Computed values

Q: What does DFT (LDA) give for W$_{2}$V$_{2}$S$_{5}$Te$_{3}$ in Pm, monoclinic (-2.25% biaxial strain parallel to (100))?
A: The density of states within about 0.4 eV of the Fermi energy is 0.555 states/eV per atom.

Task: estimate the DFT-PBEsol result for Mg$_{3}$HgZnS$_{5}$ in R3m, rhombohedral (+1% biaxial strain parallel to (11$\bar{2}$0)).
Answer: energy difference ΔE with respect to the unstrained lattice 1.280 meV atom⁻¹ and mean biaxial stress (tension positive) 0.969 GPa

Task: estimate the DFT (r2SCAN) result for Zn$_{3}$Se$_{2}$Te in P31m, trigonal.
Answer: atomic volume 25 Å3/atom

Q: What does hybrid DFT (HSE06) give for Si$_{3}$H$_{12}$AlN in R3m, rhombohedral (remark: doubtful: it includes the strain energy of another functional's geometry)?
A: The formation enthalpy is -0.1 eV per atom.